First-principles data

low-density non-crystalline InGaZnO₄ (mass density 5.24 g/cm³), O atom (bonded to 1 In, 1 Ga and 1 Zn; 3.35 Å from the defect) at an O vacancy holding one H (charge -1; as H on metal; the missing O was bonded to 2 In and 2 Zn; nearest metals In at 1.7 Å, Zn at 1.8 Å, In at 2.1 Å, Zn at 2.3 Å and Ga at 3.4 Å)
functional: r2SCAN meta-GGA
remark: such values missed their lab check; a learned potential made the glass; it may ionize in a larger cell; metals trap two of the electrons, and in HSE06 such forms are almost never as stable as charge +1; the sign means little, as η is near 1
quadrupole coupling C_Q of ¹⁷O: -3.19 MHz
field-gradient asymmetry η: 0.96